Within r2SCAN, La<sub>2</sub>N (R-3m, rhombohedral) is found to have a total magnetic moment per atom of 0.26 μB per atom. Within r2SCAN+rVV10, HgNaCl<sub>3</sub> (I-4m2, tetragonal) is found to have a total magnetic moment per atom of 0.00 μB per atom. Within r2SCAN, ReNbY<sub>2</sub>N<sub>6</sub> (R3, rhombohedral) is found to have a total magnetic moment per atom of 0.00 μB per atom. Within PBE, MoWB<sub>2</sub> (I4<sub>1</sub>md, tetragonal) is found to have a total magnetic moment per atom of 0.00 μB per atom. Within r2SCAN, EuIr4Si2 (Cmmm) is found to have a total magnetic moment per atom of 0.96 μB per atom. TaIrBa<sub>2</sub>Se<sub>6</sub> (R-3, rhombohedral) was studied in r2SCAN+rVV10, where its total magnetic moment per atom equals 0.00 μB per atom. NaBF<sub>4</sub> (I-4, tetragonal) was studied in r2SCAN, where its total magnetic moment per atom equals 0.00 μB per atom. Within PBE, CuLaBa<sub>2</sub>Te<sub>4</sub> (I-42d, tetragonal) is found to have a total magnetic moment per atom of 0.00 μB per atom. CaBa<sub>2</sub>I<sub>6</sub> (Fm-3m, cubic) was studied in r2SCAN+rVV10, where its total magnetic moment per atom equals 0.00 μB per atom. Within r2SCAN, AlV<sub>4</sub>C<sub>3</sub> MAX phase (P6<sub>3</sub>/mmc, hexagonal) is found to have a total magnetic moment per atom of 0.00 μB per atom. Within PBE, Cr2B5 (P-6m2) is found to have a total magnetic moment per atom of 0.00 μB per atom. Within r2SCAN, Re<sub>3</sub>CeC<sub>2</sub> (P6/mmm, hexagonal) is found to have a total magnetic moment per atom of 0.00 μB per atom. Cr<sub>2</sub>KTe<sub>2</sub> (I4/mmm, tetragonal) was studied in PBE, where its total magnetic moment per atom equals 0.00 μB per atom. Al<sub>2</sub>SrP<sub>2</sub> (P6<sub>3</sub>/mmc, hexagonal) was studied in HSE06, where its total magnetic moment per atom equals 0.00 μB per atom. VCdNaO<sub>4</sub> (Cmcm, orthorhombic) was studied in r2SCAN, where its total magnetic moment per atom equals 0.00 μB per atom. MgPb<sub>2</sub>TeO<sub>6</sub> (R3, rhombohedral) was studied in r2SCANh, where its total magnetic moment per atom equals 0.00 μB per atom. Within r2SCAN+U, VMnCs<sub>2</sub>F<sub>6</sub> (Fm-3m, cubic) (remark: the magnetic order is undecided) is found to have a total magnetic moment per atom of 0.20 μB per atom. monoclinic TaBiBa<sub>2</sub>O<sub>6</sub> was studied in r2SCANh, where its total magnetic moment per atom equals 0.00 μB per atom. ScMgSi (Pnma) was studied in PBE, where its total magnetic moment per atom equals 0.00 μB per atom. Within PBE0, HfMgO<sub>3</sub> (R32, rhombohedral) is found to have a total magnetic moment per atom of 0.00 μB per atom. Within r2SCAN, MnZn<sub>2</sub>PI<sub>3</sub> (Pmmn, orthorhombic) is found to have a total magnetic moment per atom of 0.00 μB per atom. Cl4O3 (P1) was studied in r2SCAN+D4, where its total magnetic moment per atom equals 0.00 μB per atom. AlInF<sub>4</sub> (P3<sub>2</sub>21, trigonal) was studied in PBE, where its total magnetic moment per atom equals 0.00 μB per atom. Mg<sub>3</sub>Lu (R3m, rhombohedral) was studied in r2SCAN, where its total magnetic moment per atom equals 0.00 μB per atom. Within r2SCAN, NiSr<sub>2</sub>Si<sub>3</sub> (P6/mmm, hexagonal) is found to have a total magnetic moment per atom of 0.00 μB per atom. Ga<sub>2</sub>CoMn<sub>5</sub> (P-4m2, tetragonal) was studied in r2SCAN, where its total magnetic moment per atom equals 0.20 μB per atom. Within PBE, akaganeite (FeO<sub>2</sub>H) (I4/m, tetragonal) is found to have a total magnetic moment per atom of 0.00 μB per atom. Within r2SCAN, MgCuBe (Cmcm) is found to have a total magnetic moment per atom of 0.00 μB per atom. Within r2SCAN, NaCsSi<sub>2</sub> (C2/c, monoclinic) is found to have a total magnetic moment per atom of 0.00 μB per atom. Within PBE, Rh<sub>3</sub>La<sub>4</sub>Te<sub>4</sub> (Imm2, orthorhombic) is found to have a total magnetic moment per atom of 0.00 μB per atom. Within r2SCAN+rVV10, Nb<sub>4</sub>SiSb<sub>2</sub> (I4/mcm, tetragonal) is found to have a total magnetic moment per atom of 0.00 μB per atom. Within r2SCAN+U, NiAgCs<sub>2</sub>F<sub>6</sub> (Cmcm, orthorhombic) is found to have a total magnetic moment per atom of 0.00 μB per atom.